{"compound": "NaPtS2O8", "space_group": "C2/m, no. 12", "method": "r²SCAN shifted to the HSE06 gap", "n(589 nm) at 35° from c": 1.83, "refractive index for 589 nm light polarised parallel to the b-axis": 1.89, "n(589 nm) at 38° from the a axis": 1.90}
{"compound": "MoAgKBr6", "space_group": "C2/c, no. 15", "method": "r²SCAN+U+rVV10 shifted to the HSE06 gap", "n(589 nm) at 35° from the a axis": 1.71, "n(589 nm) at 33° from c": 1.83, "refractive index for 589 nm light polarised parallel to the b-axis": 2.15}
{"compound": "Cs3RbCd2H8", "space_group": "P-3m1", "method": "r²SCAN shifted to the HSE06 gap", "no(589 nm)": 1.77, "index of refraction for c-polarized light (589 nm)": 1.78}
{"compound": "Ca3Fe6Sn2O16", "space_group": "Pm", "method": "r²SCAN+U shifted to the HSE06 gap", "n(589 nm) at 8° from the a axis": 2.12, "refractive index at 589 nm nearly normal to the ab plane": 2.20, "refractive index for 589 nm light polarised parallel to the b-axis": 2.24}